First-principles data

rVV10 predicts that orthorhombic C4H16Cl6N2Pt (Immm) (remark: doubtful) has an average electron effective mass of 1.52 m_0. PBEsol predicts that monoclinic CdAsP (C2) has a DOS within ~0.2 eV of EF of 0.313 states/eV per atom. PBEsol gives Cs3TeO3F3 (R3) a low-frequency dielectric constant of 9.3. r2SCAN+D3(BJ)-ATM predicts that triclinic C3H7NO2 (P-1) has a theoretical band gap of 6.36 eV.